We ran rev-vdW-DF2 on the band of the torsion of OH bonded to Si (one mode per cell) at the reacting site after the step B-O-H* + HfCl4 → B-O-HfCl3* + HCl (earlier: BCl3 binds at O-H and loses Cl as HCl, then H2O replaces the grafted group's Cl with OH, releasing HCl (twice)) on α-cristobalite SiO2(101) slab bearing 4.9 single silanols (≡Si-OH) per square nanometer of surface (1.6 nm² cell) (remark: such values missed their lab check in r2SCAN+rVV10; the product may have lower forms) and found that its harmonic wavenumber is 756 cm-1.
When the removal of one surface atom as TiF4(g) on fluorinated anatase TiO2 (001) surface (4.7 terminal F/nm²) with 4.7 HF/nm² adsorbed (1.28 nm² cell) is calculated with r2SCAN+rVV10 (remark: not checked against measurements; a rebuilt layer, which a real surface needn't reach; an upper bound), the removal energy (at the easiest site found, with any ligands taken from the surface) is 2.65 eV.
We ran DFT (r2SCAN) on an In atom (bonded to 7 O at 2.07 to 2.55 Å) in amorphous phase of In-Ga-Zn-O with 4:1:1 cation stoichiometry (defect-free, quenched sample 7) (remark: such values missed their lab check, which had only other elements; a learned potential made the glass) and found that its quadrupole coupling C_Q of ¹¹⁵In is -225 MHz and its field-gradient asymmetry η is 0.37.
When a Mo atom (bonded to 1 O at 2.15 Å and 10 Mo at 2.56 to 3.19 Å; 2.2 Å from the defect's centre; in the electrode's outer plane) at an O vacancy (1.7 Å into the monoclinic HfO2(010) from the electrode's outer plane) in a stack of Mo(110)/m-HfO2(010)/Mo(110) stack with 5.6 extra O atoms per nm² is calculated with r2SCAN ΔSCF (remark: atoms' shifts narrowly missed their lab check; one small model of the interface), the core-level Mo 3d binding-energy shift (relative to the same atom without the defect) is -0.31 eV.
When oxygen replacing phosphorus adjacent to magnesium replacing gallium in GaP (charge 0, atom: P with 3 Ga at 2.32 to 2.35 Å and 1 Mg at 2.52 Å, 2.5 Å from the defect) is calculated with PBEsol ΔSCF on r2SCAN geometries (remark: such values missed their lab check, which had only other elements; one k-point can split like atoms by about 0.3 eV), the core-level P 2p binding-energy shift (relative to the perfect crystal) is -0.50 eV.
We ran DFT-PBEsol on the Ag impurity on the (111) surface of Rh [Fm-3m, cubic] (unreconstructed, with the B step (close-packed, with a triangular microfacet), on the vicinal (332) surface with terraces 12.3 Å wide, one Ag per 8.0 Å of step, with Ag in place of a top-layer Rh atom in the terrace's middle) (remark: converged only to about 0.04 eV) and found that its change in the work function from the clean surface's is 0.00 eV.
When a Si atom (bonded to 3 O at 1.59 to 1.63 Å and 1 Si at 2.39 Å; 1.1 Å from the defect's centre; 4.2 Å into the amorphous SiO2 from the interface) at an O vacancy (charge 0; 3.1 Å into the amorphous SiO2 from the interface) in a stack of SiO2 layer on the 4H-SiC(11-20) surface is calculated with hybrid DFT (HSE06) (remark: one small model of the interface), the intrinsic-atomic-orbital (IAO) charge of Si (ground state) is 1.48 e.
We ran r2SCAN+rVV10 on the reaction C=C + HBr → C(Br)-CH of one molecule with one C=C bond in hydrogenated amorphous carbon (a-C:H) with 36% H (modelled as C96H54) (at one 1.34 Å bond picked as typical, with the attacked C bonded to 1 H and 2 C, and the double bond's other C to 3 C at angles of 114° and 123° to the bond) (remark: barely checked against measurements; the glass is a bond-switching model; probably about 0.2 eV too low, to judge by coupled cluster on molecules; the highest of 2 saddles) and found that its transition-state energy (relative to the free gas and the empty glass) is 1.59 eV.
When a C atom (bonded to 2 H and 2 C, and to W of the surface) of intact adsorbed tricarbonyl(1,3-cyclohexadiene)ruthenium on adsorbate-free W(110) (coverage 0.88 per nm²) is calculated with PBEsol ΔSCF on r2SCAN+rVV10 geometries (remark: its lab check passed, but had no case like this; partly dissociated, with a bond stretched by over 18%), the core-level C 1s binding energy (from the Fermi level, calibrated to one measured line) is 285.12 eV.
We ran RPBE on a near-interface Ge dangling-bond defect backed by one Ge and two Si at SiO2 on relaxed Si0.75Ge0.25(001) (0.9 Å into the Si0.75Ge0.25 from interface 1, total charge 0, reaction: Ge• + HCl → Ge-Cl + H) (remark: one path at one site in one model; the released atom ends up bonded, not free; an end point may not be fully relaxed; the climb out of an intermediate well exceeds this barrier; more than one step, with one saddle converged; the path dips below its start; not checked against measurements) and found that its forward barrier is 0.18 eV.
When defect complex of an oxygen vacancy and an added nitrogen atom near the a-SiO2/a-InGaZnO4 heterointerface (model 2) (1.3 Å into the amorphous InGaZnO4 from interface 2) is calculated with TASK (remark: one site in one model; a metastable level in HSE06; the defect moves or rebonds away from this site; includes a wider rearrangement of the stack; the same calculation in HSE06 missed its lab check), the transition level above valence band of amorphous InGaZnO4 (+2/+1) is 1.23 eV.
We ran DFT-PBEsol on the band of the bend of OH bonded to two Zn (mixed with the bend of OH bonded to Ga; bend of OH bonded to Al and Zn; the higher in wavenumber of 2 such; one mode per cell) at the reacting site after the step O-AlCl2* + H2O → O-AlCl(OH)* + HCl (earlier: AlCl3 monomer binds at O-H and loses Cl as HCl) on amorphous InGaZnO4 surface with 6.9 OH groups per nm² (1.2 nm² cell) (remark: such values missed their lab check in r2SCAN+rVV10; one small patch, and a learned potential made the glass; the product may have lower forms) and found that its harmonic wavenumber is 860 cm-1.
When an ordered monolayer of the thiol C11H25NS (R-SH → RS* + ½ H2, R = 11-aminoundecyl) on bare TiN(100) surface is calculated with optB88-vdW on rev-vdW-DF2 geometries (remark: this kind of calculation missed its lab check), the packing density with the lowest energy per molecule (out of 3.2, 3.74 and 4.48) is 4.48 molecules/nm².
When an O atom (neighbours Zn at 1.85 Å (which has 3 O), Zn at 1.89 Å (4 O), Zn at 1.89 Å (4 O); 3.74 Å from the defect) at an O vacancy (charge 0; the missing O was bonded to 1 In and 3 Zn; nearest metals Zn at 1.8 Å, Zn at 1.9 Å, In at 2.2 Å, Zn at 2.8 Å and Zn at 3.4 Å) in amorphous indium-zinc oxide (1:3 In:Zn) (1 eV broadening, energy scale calibrated to ZnO's measured peak) is calculated with LAK with a full core hole on r2SCAN geometries (remark: such values missed their lab check; a learned potential made the glass), the onset of the O K-edge absorption (where the cross-section reaches 0.25 Mb) is 531.60 eV, the centroid of the O K-edge absorption (over 528 to 548 eV) is 538.62 eV, the peak energy of the O K-edge absorption (1st of 4 peaks) is 534.6 eV, the peak energy of the O K-edge absorption (2nd of 4 peaks) is 536.8 eV, the peak energy of the O K-edge absorption (3rd of 4 peaks) is 540.0 eV and the peak energy of the O K-edge absorption (4th of 4 peaks) is 544.1 eV.
We ran DFT (r2SCAN) on Pt on Si's site next to S on Si's site in diamond cubic Si [Fd-3m] (net spin 0 μB at charge +2 and 1 μB at charge +1) (remark: the carrier changes its orbital on the way; other motions may carry the capture; such barriers missed their lab check, and real ones can be far lower) and found that its Marcus capture barrier (electron capture at charge +2) is 0.96 eV.
We ran ωB97M-V/SMD//B3LYP-D4 on the first transition state in the aqueous cleavage of the Ga-O bond of Ga(OH)2(H2O)-OGa(OH)2(H2O) (a cluster model of Ga2O3) by two HF (3 further explicit waters, etchant at 1 mol/L, its parts already together, a path on which the metal first binds the new group; at this point: Ga-F forms) and found that its Ga-O Wiberg bond order (bond to the leaving group) is 0.46 and its Ga-F Wiberg bond order (forming bond) is 0.15.
We ran hybrid DFT (HSE06) on silicon adatom on free-standing single-layer 1T-SnS2 (remark: at one charge the adatom has sunk in, nearly as a split interstitial; the same atoms are lower as another defect; such values missed their lab check) and found that its transition level above valence band (+2/+1) is 1.24 eV, its transition level below conduction band (+2/+1) is 1.29 eV, its transition level relative to the vacuum level (+2/+1) is -6.21 eV, its transition level above valence band (+1/0) is 1.77 eV, its transition level below conduction band (+1/0) is 0.75 eV and its transition level relative to the vacuum level (+1/0) is -5.67 eV.
We ran DFT (LDA) on perovskite SrZrO3 with 2 Na for Sr and 1 O vacancy in 8 formula units (lowest arrangement found, stress-free, space group Pm, pseudocubic axes a ≤ b ≤ c, single domain at 0 K and fixed strain) (remark: the same calculation in r2SCAN+rVV10 missed its lab check; the cell is polar, so this may be a frozen ferroelectric's response) and found that its mean static permittivity is 31.3, its static permittivity along a is 31.9, its static permittivity along b is 29.2 and its static permittivity along c is 32.8.
When Si–O bond cleavage in Si(OH)2F-OH by H2O in the aqueous phase (3 further explicit waters, in pure water, an alternative to the lowest path found, associative path) is calculated with DLPNO-CCSD(T)/CBS//B3LYP-D4 plus ωB97M-V/SMD solvation (remark: this method missed its lab check; a structure keeps a stray imaginary mode), the Gibbs energy barrier at 25 °C (largest rise from the reactants or any minimum reached first) is 72.0 kJ/mol.
When erbium replacing arsenic in As2Se3 [C2/m, monoclinic] (on the 4i site with 6 Se neighbours at a mean 2.68 Å) is calculated with r2SCAN+rVV10 (remark: this charge state isn't settled), the Bader charge of the Er atom (defect charge -2) is 1.80 e.
When an In atom (bonded to 5 O; 3.56 Å from the defect) at interstitial H (charge +1; as a hydroxyl; nearest metals Ga at 2.5 Å, Ga at 2.6 Å, Ga at 2.8 Å, Ga at 2.9 Å and In at 3.1 Å) in amorphous indium-gallium oxide (1:2 In:Ga) is calculated with HSE06 on r2SCAN geometries (remark: such values missed their lab check, which had only other elements; a learned potential made the glass; includes a lasting rearrangement of the glass), the quadrupole coupling C_Q of ¹¹⁵In is 225 MHz.
We ran DFT (r2SCAN) on an O atom (bonded to 3 Ga; to 2 Ga without the defect; 3.55 Å from the defect) at an O vacancy (charge +2; the missing O was bonded to 3 Ga; nearest metals Ga at 1.4 Å, Ga at 2.2 Å, Ga at 2.4 Å, Ga at 3.4 Å and Ga at 3.5 Å) in amorphous indium-gallium oxide (1:5 In:Ga) (remark: not checked against measurements; a learned potential made the glass; the structure isn't a minimum in HSE06; includes a lasting rearrangement of the glass; without the cell's charged background, about 0.2 eV higher per unit of positive charge; with the core hole its sign may differ) and found that its initial-state O 1s binding-energy shift (relative to its element's mean in the defect-free film) is 0.26 eV and its initial-state O 1s binding-energy shift (relative to the same atom without the defect) is 1.28 eV.
When HCHO(ad) → CH2(ad) + O(ad) on EtCp/Ru(0001) (EtCp precoverage 1.9 × 10¹⁴ cm⁻²) (1.59 nm² cell) is calculated with harmonic transition-state theory on rev-vdW-DF2 (remark: this method missed its lab check on clean surfaces' barriers), the log10 of the forward rate constant in s⁻¹ (200 °C) is 2.7, the log10 of the forward rate constant in s⁻¹ (300 °C) is 4.6 and the log10 of the forward rate constant in s⁻¹ (400 °C) is 5.9.
We ran r2SCAN on HSE06 geometries on fluorine replacing nitrogen adjacent to arsenic replacing nitrogen in GaN (charge +1, spin 1/2, about C1 symmetry, nucleus: Ga with 3 N at 1.93 to 1.94 Å and 1 As at 2.31 Å, 3.69 Å from the atom with the most spin) (remark: this charge is never the stable one; the isotropic part lacks core polarization; in a test radical the isotropic part was over 25% off the all-electron value) and found that its isotropic ⁶⁹Ga hyperfine coupling a is 45.2 MHz and its axial ⁶⁹Ga hyperfine coupling b (A∥ = a + 2b) is 3.10 MHz.
When an O atom (in C5HF6O2; bonded to C, and to Hf of the surface; one of 2 alike) of reacted hexafluoroacetylacetone (enol) (split into C5HF6O2 (on Hf) and H (on O)) on fluorinated m-HfO2(001) with 7.6 bridging F/nm² (coverage 0.95 per nm²) is calculated with HSE06 ΔSCF on r2SCAN+rVV10 geometries (remark: not checked against measurements; one of several forms of this termination; the surface is metastable, as it has a lower form; other products may be lower), the core-level O 1s binding-energy shift (relative to O bonded to C in gaseous Hhfac) is -1.07 eV.
We ran r2SCAN+rVV10//rev-vdW-DF2 on CH2C(O)CHCC adsorbed on Al-terminated NiAl(100) (remark: the same calculation in rev-vdW-DF2 missed its lab check) and found that its formation energy (against CH4(g), H2O(g) and H2(g)) is 4.72 eV.
When magnesium replacing germanium in hexagonal GeO2 (net spin 4 μB at charge +2 and 3 μB at charge +1, in a metastable form at charge +2 and +1) is calculated with DD-r2SCAN (remark: the same atoms are lower as another defect; such values missed their lab check), the relaxation energy (charge +2, from the geometry of charge +1) is 1.33 eV, the Huang Rhys factor (charge +2, from the geometry of charge +1) is 42, the effective phonon energy (charge +2, along the +2/+1 configuration coordinate) is 27 meV, the relaxation energy (charge +1, from the geometry of charge +2) is 1.38 eV, the Huang Rhys factor (charge +1, from the geometry of charge +2) is 37 and the effective phonon energy (charge +1, along the +2/+1 configuration coordinate) is 33 meV.
We ran TASK on an O vacancy in the near-interface region of SiO2 on polar-face GaN (1.4 Å into the amorphous SiO2 from interface 2, the N face, (000-1), of GaN against SiO2) (remark: one site in one model; one charge is only metastable; includes a wider rearrangement of the stack; the same calculation in HSE06 missed its lab check) and found that its transition level above valence band of GaN (+2/+1) is 3.51 eV.
When the reaction CO* → C* + O* on Al/Co-terminated CoAl(110) precovered with 6.6 O per nm² (0.91 nm² cell) is calculated with harmonic transition-state theory on r2SCAN+rVV10//rev-vdW-DF2 (remark: the same calculation in rev-vdW-DF2 missed its lab check on clean surfaces' barriers; the energy of spin polarization is rev-vdW-DF2's; any barrier to entering the layer is left out; the slab's lower magnetic state isn't used), the log10 of the reaction probability per collision from the gas (300 °C, if the layer doesn't block it) is 0.0.
When the elementary step Al(CH3)F* → AlF* + CH3* on RuAl(110) with mixed Al/Ru termination is calculated with RPBE//rev-vdW-DF2 (remark: no saddle, as the path falls straight to the products), the energy of the proposed path's top above the adsorbed reactant is 0.03 eV.
When a C atom (in C2H5; bonded to 2 H and C, and to Ir of the surface; one of 2 alike) of reacted GaEt3 (split into C2H5Ga (on Ir) and 2 × C2H5 (on Ir)) on adsorbate-free Ir(111) (coverage 0.98 per nm²) is calculated with PBEsol ΔSCF on r2SCAN+rVV10 geometries (remark: its lab check passed, but had no case like this; other products may be lower), the core-level C 1s binding energy (from the Fermi level, calibrated to one measured line) is 283.11 eV.
We ran r2SCAN+rVV10 on a polar o-phase (Pca21) ZrO2 (001) film with 2 layers of metal ions and vacuum on both sides (polar axis c, 1×2 cell, with 1 × (O²⁻ added on the positive face and O²⁻ taken off on the negative face) per 53 Å² cell, faces named by its polarization as cut) (remark: not checked against measurements; the film left that phase as it relaxed, and what it became depends on the search) and found that its spacing between cation layers 1 and 2 (counted from the polarization's positive face) is 2.281 Å.